Simulation summary

Calculations on BaNb2O5 [Cmmm, orthorhombic] with r2SCAN meta-GGA yield an incompressibility of 200 GPa.
Calculations on MnSn2O6 [P42/mnm] with r²SCAN+U yield an incompressibility of 216 GPa.
With r2SCAN meta-GGA, we obtain for Bi2O4Pd [P4/ncc, tetragonal] an incompressibility of 55 GPa.
With r2SCAN meta-GGA, we obtain for Fe2GaTe [P-62m, hexagonal] an incompressibility of 45 GPa.
With r2SCAN meta-GGA, we obtain for NaSrPd4Si4 [P4/mmm] an incompressibility of 100 GPa.
Calculations on Ge2O6V [Cmmm, orthorhombic] with r²SCAN+U yield an incompressibility of 257 GPa.
Calculations on CdF6O6Rb4W2 [R-3m, rhombohedral] with r²SCAN+rVV10 yield an incompressibility of 39 GPa.
With r2SCAN meta-GGA, we obtain for Fe5AlSi4 [P4/mmm] an incompressibility of 258 GPa.
With r2SCAN meta-GGA, we obtain for Al6Ni9Si10 [Imm2, orthorhombic] an incompressibility of 165 GPa.
Calculations on CsSnTe2 [C2/m] with r²SCAN+rVV10 yield an incompressibility of 13 GPa.
Calculations on Ag2CdCu2MgSi2Te8 [P1, triclinic] with r²SCAN+rVV10 yield an incompressibility of 50 GPa.
With r²SCAN+rVV10, we obtain for AgBeGaTe3 [P212121] an incompressibility of 47 GPa.
With r2SCAN meta-GGA, we obtain for Mg12Sc2SiY [P21/m, monoclinic] an incompressibility of 43 GPa.
Calculations on Cd3NaO4 [Pm-3m, cubic] with r2SCAN meta-GGA yield an incompressibility of 125 GPa.
Calculations on Hg2CuTi-type AlMn2Ni with r2SCAN meta-GGA yield an incompressibility of 112 GPa.
With r2SCAN meta-GGA, we obtain for FePd [P2/m] an incompressibility of 175 GPa.